DFT results

| Crystal | Space group | Case | Method | Remark | Result |
|---|---|---|---|---|---|
| Zr4Mo4CN7 | Pm | neutral N interstitial, 32-atom cell | GAM | - | density of states within about 0.4 eV of the Fermi level 0.359 states/eV per atom |
| NiAgCu2 (11-20) surface | R3m, No. 160 | 7.9 Å thick layer | HSE06 | - | net magnetic moment 0.24 μB/atom |
| ZnSiO3 | Ibam, No. 72 | Bi atom occupying a Si lattice site, 1-in-8 replacement | PBEsol | - | substitution energy 7.10 eV |
| FeOCl-type ZrNCl | - | atomically thin sheet, 1 ML | LDA | - | mean electron effective mass 0.32 m_e |
| U2Ni2In (1 0 0) surface | P4/mbm, No. 127 | 11.2 Å thick layer | PBEsol | doubtful | net magnetic moment 0.39 μB/atom |
| TaTe2H | R3m, No. 160 | neutral interstitial H, supercell size: 28 atoms, reference: pure elements | LDA | doubtful: it includes the strain energy of another functional's geometry | formation energy 1.46 eV |
| Ti2Pt3Se10 | C2/m, No. 12 | atomically thin sheet, 1 ML | r²SCAN+D3(BJ) | - | ionization energy 5.38 eV |
| Ba2Pt3AuGa4 | P-4m2, No. 115 | neutral Pt vacancy (5-fold site), 30 atoms/cell | r²SCAN | - | density of states within about 0.4 eV of the Fermi level 0.498 states/eV per atom |
| RbNaPb2As2 | P3m1 | Sb substituting for Pb (site 2 of 2), 1 in 8 | PBEsol | doubtful | substitution energy 0.28 eV |
| Si7C5Ge2 | I-4m2, No. 119 | Bi atom occupying a Si lattice site (site 4 of 4), 14.3% Bi doping | LDA | doubtful | density of states within about 0.4 eV of the Fermi level 0.265 states/eV per atom |
| RbAu2PSe4 (0 1 0) surface | I222, No. 23 | 12.0 Å thick layer | LDA | - | calculated band gap 1.03 eV |
| Sr2OTe | Cmcm | (010) surface, 14.6 Å film | PBEsol | - | calculated band gap 0.77 eV |